{"compound": "NbVAs4", "space_group": "Cm", "system": "(010) surface, 10.1 Å film", "method": "DFT-PBE", "workfunction [eV]": 4.5}
{"compound": "LaCu₂(112̄0)", "space_group": "P6/mmm", "system": "d_slab = 10.7 Å", "method": "DFT-PBEsol", "workfunction [eV]": 3.4}
{"compound": "Fe₂CoNi(110)", "space_group": "P4/mmm", "system": "d_slab = 4.1 Å", "method": "DFT (LDA)", "workfunction [eV]": 4.9}
{"compound": "TaMoC₂(112̄0)", "space_group": "P6̄m2", "system": "d_slab = 5.9 Å", "method": "DFT (r2SCAN)", "workfunction [eV]": 4.2}